When the recoil ejection of F from the surface of initially bare α-Al2O3(0001), then modified (O replaced by 2 F: 2.9 per nm²) (kick along the outward normal to the F atom, which has 2 F-Al bonds to the surface and lies 0.32 Å below the highest atom, 1.37 nm² cell at 0 K, one trajectory after a recoil of 10.07 eV) is calculated with r2SCAN molecular dynamics (remark: the fragment may still share charge with the slab where its flight was stopped), the highest force resisting the escape of F from the surface is 3.90 eV/Å, the upward shift of the fluorine atom where the force is largest is 0.80 angstrom, the polar emission angle as the F comes clear of the surface is 12 °, the tangential kinetic energy of the fluorine atom as it breaks free of the surface is 0.11 eV, the slab kinetic energy as the F atom clears the surface is 0.68 eV and the maximum displacement magnitude among slab atoms when the F recoil has just cleared the surface is 0.69 angstrom.

We ran r2SCAN molecular dynamics on the recoil ejection of F from the surface of originally bare monoclinic HfO$_{2}$($\bar{1}$11) to which HF has been added at 0.8 per nm² (T = 0 K, cell area A = 1.31 nm², E$_{recoil}$ = 8.47 eV, outward and ⊥ surface, F bound to 2 substrate Hf atoms, height −0.81 Å relative to the topmost atom, single trajectory) (remark: the fragment may still share charge with the slab where its flight was stopped) and found that its highest force resisting the escape of F from the surface is 2.93 eV/Å, its upward shift of the fluorine atom where the force is largest is 0.81 angstrom, its polar emission angle as the F comes clear of the surface is 14 °, its tangential kinetic energy of the fluorine atom as it breaks free of the surface is 0.12 eV, its slab kinetic energy as the F atom clears the surface is 0.35 eV and its maximum displacement magnitude among slab atoms when the F recoil has just cleared the surface is 0.26 angstrom.